{"compound": "Pt₄ScEu₃", "space_group": "P4/mmm, no. 123", "method": "hybrid DFT (HSE06)", "ΔEf [eV/atom]": -0.97}